Calculated properties

We ran PBE0-D3(BJ) on the gas-phase reaction CH3CH(OH)CH2NCH2 → CH3CHCHNCH2 + H2O and found that its ν_imag of the transition state (magnitude) is 1832 1/cm, its breaking C-H bond distance at the TS is 1.471 Å, its breaking C-O bond distance at the TS is 1.772 Å and its length of the forming O-H bond in the transition state is 1.206 Å.

When the reaction C2H5* → C2H4 + H* at a full inhibitor layer of iodoethane (bound by EtI → C2H5* + I*; 1.7 per nm²) on a-HfO₂ (6.7 OH/nm²) (1.19 nm² cell) is calculated with r²SCAN+rVV10 (remark: one patch of a glass that a learned potential made), the partial charge of the reacting H atom at the transition state from Bader analysis is 0.41 e.

We ran DFT-r2SCAN on an O vacancy in amorphous InGaZnO4 (cooled at 270 K/ps) (168-atom sample no. 8) (remark: a learned potential made the glass; not checked against measurements; corrected for the glass's own relaxation) and found that its migration energy for long-range transport measured from the global-minimum site, charge state +2 is 1.30 eV.

We ran LAK + Landauer transport on the Σ5 (430)/(100)[001] asymmetric tilt grain boundary in fcc Cu (remark: the same calculation in r2SCAN missed its lab check) and found that its area-normalized resistance is 0.219 fΩ m², its average reflection probability R for electrons incident from the (430) grain is 22.1 %, its average reflection probability R for electrons incident from the (100) grain is 17.7 % and its Landauer conductance per unit cross-sectional area is 0.9085 ×10¹⁵ S/m².

We ran ωB97X-D3(BJ) on gaseous P(NMe2)⁺ (doublet, cation of: (dimethylamido)phosphorus) and found that its distance between the phosphorus and nitrogen atoms is 1.586 Å.

When the reaction Al(hfac)I* → AlI* + hfac* on Al-terminated θ-CuAl2(001) (hfac: hexafluoroacetylacetonate) is calculated with rev-vdW-DF2 (remark: this method puts whole depositions too far uphill; the surface itself rearranges), the energy change of the surface reaction, each species adsorbed on its own is 0.18 eV.

We ran DD-RSH-CAM on an iridium dopant on a germanium site (Ir(Ge)) in ordered Ge₀.₂₅Si₀.₇₅ (P4̄m2, #115) (an ordered alloy) (remark: this method missed its lab check on levels) and found that its zero-phonon transition energy for electron capture by the q = +1 defect is 0.45 eV, its Franck–Condon relaxation energy on electron trapping by the +1 charge state is 0.12 eV, its average phonon energy for electron capture in charge state +1 is 31 meV, its Huang–Rhys factor (lower bound) for electron capture in the +1 charge state is 3.8, its classical CC-diagram barrier to nonradiative electron trapping by a defect of charge +1 is 0.23 eV and its PL band maximum ħω_max for radiative capture of a CBM electron in charge state +1 is 0.33 eV.

When dissociative electron attachment to gas-phase IrO(OH) yielding Ir(OH)⁻ + O is calculated with CCSD(T)//ωB97X-D3(BJ) (remark: not checked against measurements; some of this molecule's thresholds have a large triples correction; a ground state's spin is unsure), the thermochemical threshold at 0 K is 4.68 eV.

When gaseous Si2⁺ (quartet, cation of: disilicon) is calculated with ωB97X-D3(BJ), the zero-point energy is 0.032 eV and the harmonic frequency is 514 1/cm.

We ran HSE06+rVV10 on r²SCAN+rVV10 geometries on one Sc atom on free-standing monolayer h-BN with a six-atom hole (one ring) whose 6 rim atoms each carry one H (where it lands, in a periodic sheet of 72 atoms) and found that its ε_HOMO relative to E_vac on the atom's side is -3.67 eV and its lowest unoccupied level relative to vacuum on the atom side is -1.95 eV.

We ran optB88-vdW//rev-vdW-DF2 on the reaction Al(CH3CH(CH2)CH3)(Cp)* → Al(Cp)* + CH3CH(CH2)CH3* on Al-terminated Al3Ti(110) (remark: this method puts whole depositions too far uphill) and found that its energy change of the surface reaction, each species adsorbed on its own is 0.07 eV.

We ran rev-vdW-DF2//r²SCAN+rVV10 on the reaction O-[C3H9Si]* + Ru(EtCp)2 → O-Ru(EtCp)* + [C3H9Si]EtCp (Ru(EtCp)2 = bis(ethylcyclopentadienyl)ruthenium) at a full inhibitor layer of (dimethylamino)trimethylsilane (bound by SiMe3(NMe2) + H* → SiC3H9* + C2H7N; 2.5 per nm²), less one molecule per cell, on model Ru native oxide: disordered RuO₂ overlayer on Ru(0001), 3.8 OH per nm² (1.57 nm² cell) (remark: not checked against measurements; a structure isn't fully relaxed; from a constrained structure, not a true saddle; its electronic state is in doubt; one patch of a glass that a learned potential made; other bonds change too) and found that its apparent activation energy relative to the separated reactants is 2.90 eV and its activation energy from the adsorbed state is 3.66 eV.

We ran PBEsol on HSE06 geometries on a vacancy of In in bixbyite In2O3 (Ia-3) (charge +1, spin 1, on the In site with 6 O at a mean 2.19 Å, about C1 symmetry, nucleus: In with 5 O at 2.10 to 2.19 Å, 4.58 Å from the atom with the most spin, mean of 2 alike) (remark: a lower, rearranged state exists; the state is in doubt; the isotropic part lacks core polarization) and found that its ¹¹⁵In isotropic hyperfine constant is -15.5 MHz and its axial component of the ¹¹⁵In hyperfine tensor, (A∥ − a_iso)/2 is 0.46 MHz.

When polar orthorhombic (Pca21) Hf0.5Zr0.5O2 with Sc on 12.5% of the cation sites and compensating vacancies on 3.12% of the O sites ((111) film at +2% biaxial strain, one quasi-random Hf14Zr14Sc4O62 cell) is calculated with r²SCAN+rVV10 (remark: the polar phase is strongly distorted), the effective coordination number of oxygen is 3.3 and the average bond length of O is 2.140 Å.

When the gas-phase dissociation AlH2(OH2)⁻ (in loosely held pieces) → AlH(OH2) + H⁻ is calculated with ωB97M-V//ωB97X-D3(BJ) (remark: not checked against measurements; a structure keeps a stray imaginary mode), the dissociation energy at 0 K is 2.39 eV.

When zinc-blende-type GaN alloyed with Lu at a cation fraction of 25% (stress-free, one quasi-random Ga36Lu12N48 cell) is calculated with DFT-r2SCAN (remark: not checked against measurements), the a-axis length is 4.651 Å.

We ran PBEsol on r²SCAN geometries on an interstitial Li atom in a-SiOₓ (x = 1.5) (charge +1, mean over cells) (remark: not checked against measurements; the glass is a bond-switching model) and found that its E_m (10 Å, from lowest-energy site) is 0.58 eV.

When the gas-phase dissociative ionization e⁻ + Ir(MeCp)(C4H6) → Ir(MeCp) + 1,3-C4H6⁺ + 2 e⁻ (ligand: butadiene) is calculated with B2GP-PLYP-D3(BJ)//ωB97X-D3(BJ) (remark: not checked against measurements), the thermochemical threshold at 0 K is 13.87 eV.

When an O atom (of a hydroxyl; neighbours Zn at 1.99 Å (which has 4 O), Zn at 2.13 Å (4 O), In at 2.29 Å (6 O); H at 0.989 Å; 0.99 Å from the defect) at interstitial H (charge +1; as a hydroxyl; nearest metals Zn at 2.5 Å, Zn at 2.5 Å, In at 2.7 Å, In at 2.9 Å and Zn at 3.1 Å) in amorphous In-Zn mixed oxide with a molar In-to-Zn ratio of 1:2 is calculated with LAK ΔSCF on r²SCAN geometries (remark: a learned potential made the glass; includes a lasting rearrangement of the glass; without the cell's charged background, about 0.2 eV higher per unit of positive charge), the E_B(O 1s) − ⟨E_B(O 1s, defect-free film)⟩ is 2.00 eV.

When an O atom (bonded to 1 In and 2 Ga; 2.58 Å from the defect) at an O vacancy holding two H (charge +2; as one H on metal and a hydroxyl; the missing O was bonded to 3 In and 1 Ga; nearest metals In at 2.1 Å, Ga at 2.1 Å, In at 2.4 Å, In at 2.6 Å and In at 3.3 Å) in amorphous In-Ga mixed oxide with a molar In-to-Ga ratio of 2:1 is calculated with DFT-r2SCAN (remark: not checked against measurements; a learned potential made the glass; without the cell's charged background, about 0.2 eV higher per unit of positive charge; with the core hole its sign may differ), the initial-state O 1s core-level shift (CLS) from the mean O binding energy in the defect-free film is 0.13 eV and the initial-state contribution to the O 1s binding energy shift, referenced to the same atom with no defect present is -0.02 eV.

When the gas-phase dissociative ionization e⁻ + ZrCl4(thf) → ZrCl4 + THF⁺ + 2 e⁻ (thf: tetrahydrofuran) is calculated with B2GP-PLYP-D3(BJ)//ωB97X-D3(BJ) (remark: not checked against measurements), the thermochemical threshold at 0 K is 10.36 eV.

We ran ωB97M-V//ωB97X-D3(BJ) on gaseous Rh(acac)3 (name: tris(acetylacetonato)rhodium) and found that its O 2p character of the vertically ionized orbital is 37 %, its C 2p character of the vertically ionized orbital is 37 %, its Rh 4d character of the vertically ionized orbital is 23 % and its RMS radius of the orbital vacated by vertical ionization is 2.1 Å.

When the reaction O-[C3H9Si]* + MoO2Cl2 → O-MoOCl2(O[C3H9Si])* at a full inhibitor layer of (dimethylamino)trimethylsilane (bound by SiMe3(NMe2) + H* → SiC3H9* + C2H7N; 2.8 per nm²) on a-SiO₂ (4.1 OH/nm²) (1.45 nm² cell) is calculated with r²SCAN+rVV10 (remark: an unconfirmed saddle; one patch of a glass that a learned potential made; the slab has a lower form), the partial charge of the reacting Si atom at the transition state from Bader analysis is 2.97 e and the partial charge of the reacting Mo atom at the transition state from Bader analysis is 2.54 e.

When the gas-phase dissociative ionization e⁻ + SiCl2(SH) → SiCl2⁺ + SH + 2 e⁻ is calculated with r²SCAN-D4//ωB97X-D3(BJ) (remark: not checked against measurements), the thermochemical threshold at 0 K is 11.60 eV.